Calculated properties

compound, space group, system, theory, remark, result
monoclinic zirconia, -, "substitutional N impurity at the O site paired with a substitutional Mg impurity at the Zr site, in its lowest form at each charge", HSE06, the supercell may bias an open shell's anisotropy; not checked against measurements, change in formation energy at a hydrostatic volume change of -1.5% (charge 0) 17 meV; change in formation energy at a hydrostatic volume change of +1.5% (charge 0) 4 meV; change in formation energy at -2% biaxial strain in the (001) plane (charge 0) -29 meV; change in formation energy at +2% biaxial strain in the (001) plane (charge 0) -40 meV; change in formation energy at -1% strain under uniaxial stress along [100] (charge 0) 37 meV; change in formation energy at +1% strain under uniaxial stress along [100] (charge 0) -33 meV
"α-Al2O3(0001) (hydroxylated, bridging OH: 15.3 nm⁻²)", -, "band of the rock of CH3 bonded to Si (the highest in wavenumber of 3 such; one mode per cell) at the reacting site after the step O-H* + O-SiMe2(NMe2)* → (O)2SiMe2* + HNMe2 (earlier: SiMe2(NMe2)2 binds at O-H and loses NMe2 as HNMe2), 1.4 nm² cell", PBEsol, "not checked against measurements; the product may have lower forms; rough, from few k-points", "infrared intensity (per cell, summed over both in-plane directions) 10 km/mol"
gas-phase addition Mo((CH3)3CN)2Cl2 + H2 → MoH((CH3)3CNH)((CH3)3CN)Cl2, -, -, transition-state theory with Eckart tunneling on PBE0-D3(BJ)//ωB97X-D3(BJ), not checked against measurements; may be far slower at low pressure, "log10 of the rate constant in cm³ molecule⁻¹ s⁻¹ (100 °C, high-pressure limit) -30.4; log10 of the rate constant in cm³ molecule⁻¹ s⁻¹ (200 °C, high-pressure limit) -26.7; log10 of the rate constant in cm³ molecule⁻¹ s⁻¹ (300 °C, high-pressure limit) -24.2; log10 of the rate constant in cm³ molecule⁻¹ s⁻¹ (400 °C, high-pressure limit) -22.4"
ditantalum silicide (Ta2Si), No. 140, "self-supporting film (orientation (110), thickness 1.6 nm), 15 atomic layers, both faces Ta-terminated and cut 0.75 Å above the next Si layer", r2SCAN, -, relaxed interlayer spacing (layers 1 and 2 from the top) 0.204 Å; relaxed interlayer spacing (layers 2 and 3 from the top) 1.025 Å; relaxed interlayer spacing (layers 3 and 4 from the top) 1.294 Å
cubic calcium fluoride, -, "B interstitial, in the lowest form on its migration path", HSE06, a rival form or path lies close; not checked against measurements, "relaxation volume (charge -1, Fermi level at the valence band top) 24.4 Å³; relaxation volume (charge -1, Fermi level at the conduction band bottom) 12.2 Å³"
atomic H adsorbed on Al/Ni-terminated NiAl(110) precovered with 4.3 N(CH3)2 per nm², -, 0.94 nm² cell, rev-vdW-DF2, -, net Bader charge on the adsorbate -0.43 e; work function change on adsorption 0.00 eV; highest harmonic wavenumber of the adsorbate 1185 cm-1
(010) β-Ga2O3 hydroxylated to 5.8 bridging and 5.8 terminal OH/nm², -, "Hf atom (in C11H25HfN3; bonded to 3 N and 5 C, and to O of the surface) of reacted HfCp(NMe2)3 (turned into C11H25HfN3 (with H2 from the slab, on O)), coverage 0.73 per nm²", r2SCAN ΔSCF on r2SCAN+rVV10 geometries, "its lab check passed, but had no case like this; its calibration, in a metal, may not carry over; other products may be lower; less sure for a transition metal in a compound", "core-level Hf 4f7/2 binding energy (from the vacuum level of the adsorbate-free surface, calibrated to one measured line) 21.17 eV"
zinc-blende silicon carbide, -, "substitutional Re impurity at the C site, charge +1, 2 unpaired electrons, Re relaxed off the site, no free-carrier scattering", r2SCAN + T-matrix and Boltzmann transport, this method missed its lab check on dopants that give free carriers; the defect's scattering is probably a little low; leaves out scattering by the defect's spin or reorientation, threshold defect concentration (lowering the lattice thermal conductivity at 300 K by 10%) 1.2e+18 cm⁻³; threshold defect concentration (lowering the lattice thermal conductivity at 300 K by 50%) 2.5e+19 cm⁻³
6-layer stack of BN in Ab Bc Ca Ab Bc Ab stacking, -, "sites lettered from the bottom, anions in capitals", LDA, not checked against measurements, mean electrostatic potential at layer 2's atoms minus layer 1's (from the bottom) 163.4 mV; mean electrostatic potential at layer 3's atoms minus layer 2's (from the bottom) 147.8 mV; mean electrostatic potential at layer 4's atoms minus layer 3's (from the bottom) 147.8 mV; mean electrostatic potential at layer 5's atoms minus layer 4's (from the bottom) 141.6 mV; mean electrostatic potential at layer 6's atoms minus layer 5's (from the bottom) -157.4 mV
vanadium disilicide (VSi2), No. 180, C interstitial, PBEsol, not checked against measurements, "formation energy relative to that of C's most stable site (extreme Si-rich limit, where a native defect costs no energy) 0.79 eV"
a Si dangling bond (backed by three Si) near the interface of Al2O3 on Si(001), -, "0.5 Å into the Si from interface 2, the lower (001) face of Si against Al2O3, total charge 0, reaction: Si-H → H in one of that atom's back bonds", HSE06, one path at one site in one model; this method missed its lab check, forward barrier 1.69 eV; reverse barrier 0.28 eV; reaction energy (final less initial state) 1.41 eV
ordered Ga0.75Al0.25P, No. 215, "Ar interstitial, an ordered alloy, with the pure elements as reservoirs", HSE06, a lower state may be missing; not checked against measurements, formation energy with Fermi level in mid gap 5.83 eV; most stable charge with Fermi level in mid gap 0.00 e; formation energy with Fermi level at valence band top (charge +2) 4.57 eV; formation energy with Fermi level at valence band top (charge 0) 5.83 eV
GaN(10-10) surface with each top-layer Ga capped by one NH2 and each top-layer N by one H, -, "band of the antisymmetric N-H stretch of hydrogen-bonded NH2 bonded to Ga (one mode per cell) at the reacting site after the step N-H* + SiMe3(NMe2) → N-SiMe3* + HNMe2, 1.0 nm² cell", PBEsol, another conformer than in r2SCAN+rVV10; the product may have lower forms, mean length of the stretching bonds 1.026 Å
O-doped Σ13 (510)[001] symmetric tilt grain boundary of bcc W, -, "interstitial, 3.91 solute atoms per nm²", PBEsol + spin-orbit coupling + Landauer transport, the same calculation in r2SCAN missed its lab check on pure metals' clean boundaries; may not be converged, specific resistance added to the clean boundary's 0.749 fΩ m²; specific resistance 1.69 fΩ m²; mean electron reflection probability 57.9 %; Landauer conductance per area 0.3424 ×10¹⁵ S/m²
(10-10) facet of LaCl3, -, "reaction La(NH2)* + 2 Cl* → La vacancy + LaCl2(NH2)(g) at a top La atom (originally bonded to 8 Cl), 1.96 nm² cell", r2SCAN+rVV10, not checked against measurements, desorption energy of the etch product 5.07 eV
atomic P on the N-terminated ε-TaN(10-11) surface, -, "1.2 P atoms/nm², most stable site", BEEF-vdW on rescaled rev-vdW-DF2 geometries, the same calculation in rev-vdW-DF2 missed its lab check on pure metals, "adsorption energy (P taken from gaseous PH3 minus 3/2 H2, negative if exothermic) -2.00 eV"
a 5-atom Fe cluster on bare GaAs(110), -, "lowest form found, unreacted with the surface", r2SCAN+rVV10, "this method missed its lab check; an atom lies within the surface; a larger cell may hold a lower, longer shape; rests on an intact structure that is metastable against reacting with the surface; the heaped form may be barely stable, or a saddle", energy to detach one atom as an isolated adatom 0.13 eV
"phosphorus–oxygen bond rupture in a cluster model of P2O5–SiO2 glass, PO(OH)2-OPO(OH)2, on reaction with H3PO4 in aqueous media", -, "3 further explicit waters, etchant at 1 mol/L, a second alternative to the lowest path found, dissociative path", ωB97M-V/C-PCM//B3LYP-D4, "this method missed its lab check; rough, as a constrained structure stands in for a saddle", Gibbs energy barrier at 25 °C (largest rise from the reactants or any minimum reached first) 133.4 kJ/mol
reaction Ru(dmbd)(CO)3* → Ru(dmbd)(CO)2* + CO* on Ru(10-15) precovered with 1.2 dmbd per nm², -, "1.69 nm² cell, dmbd: 2,3-dimethylbutadiene", rev-vdW-DF2, "this method missed its lab check on clean surfaces' barriers; an adsorbed state may be short-lived; only an estimate, as no saddle converged", activation barrier from the adsorbed reactant 0.26 eV
Aurivillius-phase strontium bismuth tantalate, No. 36, substitutional Si impurity at the Sr site, r2SCAN with HSE06 band edges, a further charge may be stable, highest stable charge 2 e; lowest stable charge 0.00 e
non-crystalline In-Ga oxide of metal composition In:Ga = 1:2, -, "O atom (neighbours In at 1.99 Å (which has 4 O), In at 2.02 Å (5 O), Ga at 2.05 Å (5 O); 2.85 Å from the defect) at an O vacancy (charge +2; the missing O was bonded to 1 In and 2 Ga; nearest metals Ga at 2.4 Å, In at 2.5 Å, Ga at 2.5 Å, In at 3.1 Å and Ga at 3.6 Å), 1 eV broadening, energy scale calibrated to ZnO's measured peak", LAK with a full core hole on r2SCAN geometries, such values missed their lab check; a learned potential made the glass; includes a lasting rearrangement of the glass, onset of the O K-edge absorption (where the cross-section reaches 0.25 Mb) 530.35 eV; centroid of the O K-edge absorption (over 528 to 548 eV) 538.71 eV; peak energy of the O K-edge absorption (1st of 4 peaks) 533.4 eV; peak energy of the O K-edge absorption (2nd of 4 peaks) 538.3 eV; peak energy of the O K-edge absorption (3rd of 4 peaks) 540.2 eV; peak energy of the O K-edge absorption (4th of 4 peaks) 543.3 eV
the reaction AlH(N(CH3)2)* → Al(N(CH3)2)* + H* on Al/Cu-terminated θ-CuAl2(101), -, -, rev-vdW-DF2, -, Al-H distance in the transition state (breaking bond) 2.47 Å; magnitude of the transition state's imaginary frequency (rigid slab) 574 cm-1; net Bader charge on the adsorbate in the transition state -0.23 e; zero-point correction to the forward barrier -0.05 eV
CH3CHCHC(CH3)O* → CH3CCHC(CH3)O* + H* on Al/Ru-terminated RuAl(110), -, -, optB88-vdW//rev-vdW-DF2, not checked against measurements, reaction energy (each species adsorbed separately) 0.09 eV
zircon (ZrSiO4), -, substitutional B impurity at the Zr site, r2SCAN with HSE06 band edges, a further charge may be stable; this method missed its lab check, highest stable charge 3 e; lowest stable charge -1 e
pristine Ta(110), -, "C atom (bonded to H, N and C, and to Ta of the surface; C-N 1.40 Å, C-C 1.43 Å, C-surface Ta 2.27 Å) of intact adsorbed pyridine, coverage 0.81 per nm²", r2SCAN ΔSCF on r2SCAN+rVV10 geometries, "its lab check passed, but had no case like this", "core-level C 1s binding energy (from the Fermi level, calibrated to one measured line) 285.18 eV"
zinc-blende GaP, F-43m, "Pt on Ga's site, net spin 2 μB at charge +1 and 3 μB at charge 0", HISS, the spin is unsure; this method missed its lab check, transition level above valence band (+1/0) 0.32 eV; transition level below conduction band (+1/0) 2.23 eV
bare Al(111), -, "band of the symmetric N-C stretch of CH3 bonded to N (mixed with the rock of CH3 bonded to N; one mode per cell) at the reacting site after the step SiMe3(NMe2) → SiMe3* + NMe2*, 1.1 nm² cell", r2SCAN+rVV10, such values missed their lab check in r2SCAN+rVV10; the product may have lower forms, harmonic wavenumber 972 cm-1; harmonic wavenumber with D in place of H 833 cm-1
bixbyite In2O3, Ia-3, "Ti on In's site next to a vacancy of In, on the In site with 6 O neighbours at a mean 2.18 Å and the In site with 6 O neighbours at a mean 2.19 Å, net spin 1 μB at charge -1 and 0 μB at charge -2, in a metastable form at charge -1", r2SCAN, "one charge is never the lowest (negative U); the host also self-traps holes; such barriers missed their lab check, and real ones can be far lower", Marcus capture barrier (hole capture at charge -2) 0.02 eV
Ge2PtY, No. 71, "r2SCAN structure, axes a < b < c", r2SCAN, -, ballistic conductance per area (across the (001) plane) 0.277 ×10¹⁵ S/m²; ballistic conductance per area (across the (100) plane) 0.344 ×10¹⁵ S/m²; ballistic conductance per area (across the (010) plane) 0.200 ×10¹⁵ S/m²; ballistic conductance per area (across the (110) plane) 0.327 ×10¹⁵ S/m²; ballistic conductance per area (across the (101) plane) 0.346 ×10¹⁵ S/m²; ballistic conductance per area (across the (011) plane) 0.236 ×10¹⁵ S/m²
gaseous HfCpF2, -, name: (cyclopentadienyl)difluorohafnium, G0W0@ωB97X-D3(BJ)//ωB97X-D3(BJ), not checked against measurements, "binding energy of occupied level 13 (counted from the highest, with levels of like energy grouped) 15.0 eV; binding energy of occupied level 14 (counted from the highest, with levels of like energy grouped) 18.2 eV; binding energy of occupied level 15 (counted from the highest, with levels of like energy grouped) 18.6 eV; binding energy of occupied level 16 (counted from the highest, with levels of like energy grouped) 23.2 eV; binding energy of occupied level 17 (counted from the highest, with levels of like energy grouped) 27.6 eV; binding energy of occupied level 18 (counted from the highest, with levels of like energy grouped) 34.6 eV"
individual Sn adatom at the Pt(111) B-step with triangular microfacets, -, -, transition-state theory on PBEsol, "the same calculation in r2SCAN+rVV10 missed its lab check on barriers; the prefactor is assumed, and may be tenfold off", rate per path of descending the step by exchange (25 °C) 0.20 s⁻¹; rate per path of descending the step by exchange (100 °C) 82 s⁻¹; rate per path of descending the step by exchange (250 °C) 76000 s⁻¹; rate per path of descending the step by exchange (400 °C) 3.3e+06 s⁻¹
amorphous InGaZnO_x (In/Ga/Zn molar ratio 3/1/1), -, "O atom (neighbours Zn at 1.90 Å (which has 4 O), In at 2.15 Å (5 O), Zn at 2.17 Å (4 O), In at 2.20 Å (5 O); 2.13 Å from the defect) at an O vacancy holding one H (charge +1; as H on metal; the missing O was bonded to 2 In and 2 Zn; nearest metals Zn at 1.5 Å, In at 2.2 Å, In at 2.3 Å, Zn at 2.3 Å and Zn at 3.4 Å)", r2SCAN, "not checked against measurements; a learned potential made the glass; without the cell's charged background, about 0.2 eV higher per unit of positive charge; with the core hole its sign may differ", initial-state O 1s binding-energy shift (relative to its element's mean in the defect-free film) -0.54 eV; initial-state O 1s binding-energy shift (relative to the same atom without the defect) -1.02 eV